{"compound": "Au3RhKC6N6", "space_group": "P312, #149", "method": "LDA", "D(E) averaged from about 0.4 eV below to about 0.4 eV above E_F [states/eV per atom]": 0.246, "spin polarization around the Fermi energy [%]": 40.60, "maximum local spin moment [μ_B]": 0.532}
{"compound": "Ag13In3", "space_group": "Amm2", "method": "PBEsol", "D(E) averaged from about 0.4 eV below to about 0.4 eV above E_F [states/eV per atom]": 0.296}